1. zinc-blende gallium arsenide, tantalum substituting for gallium, in its lowest form at each charge: HSE06 (+2/+1) charge transition level above the VBM at -1.5% hydrostatic volume change 0.139 eV, (+2/+1) charge transition level above the VBM at +1.5% hydrostatic volume change 0.179 eV, charge transition level ε(+2/+1) relative to the VBM at -2% biaxial strain in the (001) plane, most favorable defect orientation 0.007 eV, charge transition level ε(+2/+1) relative to the VBM at +2% biaxial strain in the (001) plane, most favorable defect orientation 0.021 eV, (+2/+1) charge transition level above the VBM at -1% strain under uniaxial stress along [110], most favorable defect orientation 0.082 eV, (+2/+1) charge transition level above the VBM at +1% strain under uniaxial stress along [110], most favorable defect orientation 0.128 eV